1. ZrPd9Te2 [P4/mmm, No. 123]: DFT (r2SCAN) CIELAB lightness L* 80, CIELAB a* -3, yellowness (b*) 2, C*ab 4
2. Y4NiRu2 [R-3m, No. 166]: DFT (r2SCAN) shear modulus of elasticity 30.7 GPa, Young modulus 82.4 GPa, transverse contraction ratio 0.34, crystallographic density Dx 6.66 g/cm3, hydrostatic bulk modulus 87.9 GPa, AU 1.8
3. Y4AuTe [Pnma, No. 62]: DFT (r2SCAN) Te 5p orbital occupancy per atom 4.4, tellurium 5p band centre (filled states only, Fermi level at zero) -4.33 eV
4. BaP [C2/m, No. 12]: hybrid DFT (HSE06) calculated Eg^dir 0.36 eV, calculated energy gap including spin-orbit interaction 0.36 eV, calculated lowest direct bandgap including spin-orbit interaction 0.36 eV
5. ZnVO3F [P21/m]: DFT (r2SCAN) E_hull 16 meV/atom, crystal binding energy relative to isolated atoms 4.97 eV atom⁻¹, crystallographic density Dx 4.66 g/cm3
6. Sr3Au2Zn9 [Immm, No. 71]: DFT (r2SCAN) Fermi-level density of states 0.34 per eV per atom
7. La6ZnIn2 [P-62m, No. 189]: DFT (r2SCAN) heat of formation -0.37 eV atom⁻¹
8. PbCu2SiS4 [P3_221, No. 154]: DFT (r2SCAN) hydrostatic bulk modulus 60.7 GPa
9. Sr2PtGe3 [Fmmm]: DFT (r2SCAN) ε2 at 3 eV excluding the intraband (Drude) term 11, ε2 at 5 eV excluding the intraband (Drude) term 6.3
10. Y3Te2S [P-3m1, No. 164]: r²SCAN+rVV10 unscreened plasma frequency 3.89 eV, rms Fermi velocity ⟨v_F²⟩^(1/2) 4.67 ×10⁵ m/s, product of electrical resistivity ρ and carrier mean free path λ 16.3 ×10⁻¹⁶ Ω m², smallest principal plasma frequency 3.52 eV, Drude plasma energy (maximum over directions) 4.06 eV, resistivity–mean free path product along the best axis 15.1 ×10⁻¹⁶ Ω m²
11. GaAsSeS3 [P1]: r²SCAN+rVV10 me* 0.72 m₀
12. LaPdBeN [P4/nmm, No. 129]: DFT (r2SCAN) mean atoms-in-molecules (AIM) basin volume for La 19.9 Å³, mean atoms-in-molecules (AIM) basin volume for Pd 21.9 Å³, mean atoms-in-molecules (AIM) basin volume for Be 2.1 Å³, mean atoms-in-molecules (AIM) basin volume for N 17.0 Å³
13. Ti4Zn2N [Fd-3m, No. 227]: DFT (r2SCAN) shear modulus of elasticity 71.6 GPa, Young modulus 186 GPa, transverse contraction ratio 0.30, crystallographic density Dx 5.79 g/cm3, hydrostatic bulk modulus 156 GPa, AU 0.14
14. Y6Ir2O [P2_1/c, No. 14]: DFT (r2SCAN) electric field gradient Vzz at O 1.18 ×10²¹ V/m², electric field gradient asymmetry η at the oxygen nucleus 0.93, magnitude of the O quadrupole coupling constant 0.728 MHz, highest zero-field quadrupole resonance frequency of the O nuclei 0.195 MHz
15. Ca3Ag6In5 [Immm, No. 71]: DFT (r2SCAN) CIELAB lightness L* 85, CIELAB a* -3, yellowness (b*) 6, C*ab 6
16. BaPaMoO6 [P-31c, No. 163]: DFT (r2SCAN) μ_0M_s 0.076 T